Computed values

We ran DFT-LDA on Mg<sub>3</sub>PbSe<sub>4</sub> (Pm-3m) and found that its bulk modulus is 64 GPa.
We ran DFT (r2SCAN) on WSi (Pm-3m) and found that its formation energy is 0.21 eV/atom.
When GaScInN<sub>3</sub> (I4mm) is calculated with DFT (r2SCAN) (remark: doubtful), the hole mass (harmonic mean over directions) is 0.590 m_e.
We ran DFT (PBE) on rock-salt tantalum carbide (at p = 4 GPa) and found that its density of states within about 0.2 eV of the Fermi level is 0.311 states/eV per atom and its mean Fermi velocity is 9.768 10⁵ m/s.